Compound, Space group, System, Functional, Remark, Result
"fluorinated α-Al2O3(0001), with 5.1 terminal F and 5.1 bridging F per nm²", -, surface Al atom (bonded to 2 F and 2 O; 1.6 Å below the surface's top heavy atom; one of 7 alike), r2SCAN ΔSCF on r2SCAN+rVV10 geometries, "its lab check passed, but had no case like this", core-level Al 2p3/2 binding-energy shift (relative to the substrate's own line) 0.10 eV; initial-state part of the Al 2p3/2 shift (relative to the substrate's own line) -0.68 eV; final-state (screening) part of the Al 2p3/2 shift (relative to the substrate's own line) 0.78 eV
an isolated pair of neutral Na and Sn atoms, -, "lowest electronic state found, head-on collision, by centre-of-mass energy", scalar-relativistic ωB97M-V, not checked against measurements, distance of closest approach (at 1 eV) 2.075 Å; distance of closest approach (at 3 eV) 1.881 Å; distance of closest approach (at 10 eV) 1.569 Å; distance of closest approach (at 30 eV) 1.274 Å; distance of closest approach (at 100 eV) 0.995 Å; distance of closest approach (at 300 eV) 0.749 Å
"layered hexagonal phase of Ga₀.₇₅Sc₀.₂₅N with an indium cation fraction of 8.33%, constrained to stay flat", -, "σ = 0, single SQS configuration, Ga₃₂Sc₁₂In₄N₄₈", HSE06 on r2SCAN+rVV10 geometries, this method missed its lab check, calculated band gap (counting any defect levels) 2.61 eV
"NH₂ adsorption complex on O-terminated TiN(111), with the O overlayer continuing the N sublattice at 1 ML and one third of its atoms bonded to H", -, associative (non-dissociative) adsorption at 1.08 nm⁻², vdW-DF2, "an idealized termination; at best metastable, as a reacted form is lower in r2SCAN+rVV10; a bond of the surface opens", shortest bond from adsorbate N to surface Ti 1.93 Å
hydrogen interstitial defect in amorphous In-Ga-Zn oxide of metal composition In:Ga:Zn = 1:2:1, -, "structure 7, 171 atoms per cell", HSE06 + transition-state theory with r2SCAN prefactors, "a learned potential made the glass; the activation energy is too high, to judge by measurements", "activation energy of the defect's diffusivity (charge +1, 100 to 400 °C) 1.12 eV; log10 of the diffusivity's Arrhenius prefactor in cm²/s (charge +1, 100 to 400 °C) -1.7"
"NH₂/H-terminated GaN(101̄0) (one NH₂ on each surface Ga, one H on each surface N)", -, "band of the antisymmetric Ga-N stretch of NH bonded to three Ga (mixed with the skeletal bend at NH bonded to three Ga; skeletal bend at Ga bonded to four N; 11 modes per cell), 1.0 nm² per periodic cell", r2SCAN+rVV10, "less sure, as it couples to atoms that were held", share of the named motion in the band 54 %
2H-molybdenum(IV) sulfide, "P6₃/mmc, hexagonal", silicon interstitial defect, r2SCAN+rVV10 with HSE06 band edges, a lower state may be missing; such peaks were too low in GaN, emission peak if radiative (hole capture at charge +1) 0.80 eV
non-crystalline InGaZnO₄ formed by cooling at 270 kelvin per picosecond, -, "O atom (bonded to 1 In, 2 Ga and 1 Zn; 3.71 Å from the defect) at an O vacancy holding two H (charge 0; as two H on metals; the missing O was bonded to 3 Zn; nearest metals Zn at 1.6 Å, Zn at 2.1 Å, Zn at 2.3 Å, Zn at 3.1 Å and In at 3.7 Å)", HSE06 on r2SCAN geometries, such values missed their lab check; a learned potential made the glass, quadrupole coupling C_Q of ¹⁷O 3.29 MHz
clean Ru(0001), -, "MoCl5 adsorbed on a full inhibitor layer of butanethiol (bound by BuSH → C4H9S* + ½ H2; 5.7 per nm²), less one molecule per cell,, 1.57 nm² surface unit cell, gas-phase pressure of 10 Pa", transition-state theory on rev-vdW-DF2//r2SCAN+rVV10, "not checked against measurements; it binds more strongly between the inhibitors; the adsorbed precursor is ionized, so this holds only at about one per cell; with estimated vibrations", "log10 of the equilibrium fractional coverage by the intact molecule, ignoring reactions (400 °C) -1.4"
GeSi₃, "P4̄m2, tetragonal", "lithium dopant on a silicon site, ordered alloy, 2g site coordinated by 2 Si and 2 Ge, mean distance 2.38 Å", DFT-r2SCAN, the spin is unsure, "unpaired electrons (charge 0) 1; unpaired electrons (charge -2) 1; local moment on the Li atom (charge 0, in its PAW sphere) 0.05 μB; local moment on the Li atom (charge -2, in its PAW sphere) 0.03 μB"
"Mg–Pb pair (neutral atoms, isolated)", -, "spin-polarized (unrestricted), lowest state found", scalar-relativistic r2SCAN, -, net number of unpaired spins (2.4 Å apart) 2; net number of unpaired spins (2.6 Å apart) 2
amorphous SiO₂ with 4.1×10¹⁴ OH/cm², -, "reaction O-H* + SiH3(NSi2H6) → O-SiH3* + disilazane (first ligand exchange), in-plane supercell area 1.45 nm²", RPBE//r2SCAN+rVV10, not checked against measurements; one patch of a glass that a learned potential made, "adsorption energy before reaction (negative if bound) 0.34 eV; reaction energy (from the separated reactants to the separated products) -0.43 eV; reaction energy (from the separated reactants to the separated products, at the best site found) -0.41 eV; reaction energy (from the separated reactants to the adsorbed products, before desorption) -0.17 eV; desorption energy of the gaseous product -0.25 eV"
the gas-phase reaction Al(dmap)Cl2 → Al(CH3N(CH2)CH3)Cl2 + CH3CHO, -, dmap: 1-dimethylamino-2-propoxide, CCSD(T)//PBE0-D3(BJ), not checked against measurements, reaction enthalpy at 298 K 276.7 kJ/mol
hafnon (hafnium(IV) silicate), -, "hydrogen interstitial defect, most stable configuration of each charge state", DFT-r2SCAN, not checked against measurements, "lowest principal value of the elastic dipole (positive if it expands the crystal) (charge +1, Fermi level at the valence band top) -0.4 eV; middle principal value of the elastic dipole (positive if it expands the crystal) (charge +1, Fermi level at the valence band top) 2.4 eV; highest principal value of the elastic dipole (positive if it expands the crystal) (charge +1, Fermi level at the valence band top) 5.9 eV"
perovskite SrTiO3 with 1 Zn for Ti and 2 Nb for Ti in 8 formula units, -, "lowest arrangement found, stress-free, space group P1, pseudocubic axes a ≤ b ≤ c", PBEsol on r2SCAN+rVV10 geometries, not checked against measurements; functionals give different space groups, mean Born effective charge of Sr along a 2.53 e; mean Born effective charge of Sr along b 2.53 e; mean Born effective charge of Sr along c 2.63 e; mean Born effective charge of Zn along a 2.91 e; mean Born effective charge of Zn along b 2.91 e; mean Born effective charge of Zn along c 3.00 e
interstitial O in amorphous In-Ga-Zn oxide (In:Ga:Zn = 2:3:1), -, "at a site where it rests at charge 0 as a peroxide ion, with O bonded to Ga at 1.94 Å, In at 2.12 Å, and O bonded to Ga at 2.00 Å, In at 2.61 Å", DFT-HSE06, "a learned potential made the glass; not checked against measurements, and a related check on crystals missed; a single hole may be bound too weakly; one site in one model; includes a lasting rearrangement of the glass", effective correlation energy U -0.71 eV